Calculated properties

We ran GGA-PBEsol on In+Y co-substituted rocksalt AlN (cation-site fractions: 16.7% In, 16.7% Y) (stress-free, one quasi-random Al32In8Y8N48 cell) (remark: not checked against measurements) and found that its lattice constant a is 4.344 Å. When Mg-Hf co-doped h-BN-like AlN (16.7% Mg, 16.7% Hf of cation sites), constrained to be planar (clamped to the wurtzite phase's (0001) plane at +2% biaxial strain, one quasi-random Al32Mg8Hf8N48 cell) is calculated with r2SCAN+rVV10 (remark: not checked against measurements), the lattice constant a is 3.301 Å and the lattice constant c is 4.415 Å. When layered hexagonal (held flat) ZnO with Cd on 25% of the cation sites (clamped to the wurtzite phase's (0001) plane at +3% biaxial strain, one quasi-random Zn36Cd12O48 cell) is calculated with GGA-PBEsol (remark: not checked against measurements), the lattice constant a is 3.420 Å and the lattice constant c is 4.758 Å. When polar orthorhombic Hf₀.₂₅Zr₀.₇₅O₂ (space group 29) with cation-site Al at 12.5% and compensating O vacancies on 3.12% of the O sublattice (stress-free, one quasi-random Zr21Hf7Al4O62 cell) is calculated with DFT-LDA (remark: not checked against measurements; a more distorted form of the stress-free polar phase is lower), the lattice constant a is 5.168 Å, the lattice constant b is 4.975 Å and the lattice constant c is 5.014 Å. When polar orthorhombic HfO₂ (space group 29) with cation-site Lu at 6.25% and compensating O vacancies on 1.56% of the O sublattice ((111) film at +2% biaxial strain, one quasi-random Hf30Lu2O63 cell) is calculated with DFT-LDA (remark: not checked against measurements), the lattice constant a is 5.227 Å, the lattice constant b is 5.028 Å and the lattice constant c is 5.057 Å. When cubic zinc-blende GaN with 25% of the cations substituted by Be and 25% by Si (stress-free, one quasi-random Ga24Be12Si12N48 cell) is calculated with GGA-PBEsol (remark: not checked against measurements), the lattice constant a is 4.288 Å. We ran GGA-PBEsol on N/H anion-codoped Pca21 HfO₂, N on 1.56% and H on 1.56% of the anion sublattice (stress-free, Hf32O62NH cell) (remark: not checked against measurements) and found that its lattice constant a is 5.225 Å, its lattice constant b is 5.017 Å and its lattice constant c is 5.048 Å. We ran DFT-LDA on cation-deficient rocksalt ZnO with 4.17% Ga and 2.08% compensating vacancies on the cation sublattice (stress-free, one quasi-random Zn45Ga2O48 cell) and found that its lattice constant a is 4.209 Å. We ran DFT-LDA on Na+Sc co-substituted rocksalt ZnO (cation-site fractions: 8.33% Na, 8.33% Sc) (stress-free, one quasi-random Zn40Na4Sc4O48 cell) (remark: not checked against measurements) and found that its lattice constant a is 4.247 Å. We ran DFT-LDA on Li-Al co-doped h-BN-like ZnO (8.33% Li, 8.33% Al of cation sites), constrained to be planar (stress-free, one quasi-random Zn40Li4Al4O48 cell) (remark: not checked against measurements) and found that its lattice constant a is 3.350 Å and its lattice constant c is 4.364 Å. When Na-Y co-doped h-BN-like ZnO (8.33% Na, 8.33% Y of cation sites), constrained to be planar (stress-free, one quasi-random Zn40Na4Y4O48 cell) is calculated with DFT-LDA (remark: not checked against measurements), the lattice constant a is 3.439 Å and the lattice constant c is 4.477 Å. We ran DFT-LDA on o-ZrO₂ (Pca21) with 12.5 cation % Al filled layer by layer into adjacent cation planes stacked along [001] and compensating vacancies at 3.12% of the O positions (stress-free, Zr28Al4O62 cell) (remark: not checked against measurements; the polar phase is strongly distorted) and found that its lattice constant a is 5.181 Å, its lattice constant b is 4.993 Å and its lattice constant c is 4.998 Å. When Be+Sn co-substituted rocksalt GaN (cation-site fractions: 12.5% Be, 12.5% Sn) (stress-free, one quasi-random Ga36Be6Sn6N48 cell) is calculated with DFT-LDA (remark: not checked against measurements), the lattice constant a is 4.245 Å. We ran r²SCAN on zinc blende GaN with Be on 16.7% of the cation sites and Hf on 16.7% of the cation sites (stress-free, one quasi-random Ga32Be8Hf8N48 cell) (remark: not checked against measurements) and found that its lattice constant a is 4.494 Å. When Mg+Ge co-substituted rocksalt GaN (cation-site fractions: 12.5% Mg, 12.5% Ge) (stress-free, one quasi-random Ga36Mg6Ge6N48 cell) is calculated with DFT-LDA (remark: not checked against measurements), the lattice constant a is 4.190 Å. We ran DFT-LDA on a rutile TiO₂ supercell (16 formula units) containing 1 interstitial Li plus 1 La substituting for Ti (lowest arrangement found, stress-free, space group P1, the ideal rutile cell's axes a ≤ b) (remark: not checked against measurements; the rutile cell is partly reconstructed; the rutile cell can't hold a distortion that may lower it) and found that its lattice constant a is 4.590 Å, its lattice constant b is 4.636 Å, its lattice constant c is 2.973 Å, its volume per formula unit is 31.62 Å³ and its largest deviation of a cell angle from 90° is 0.7 degrees.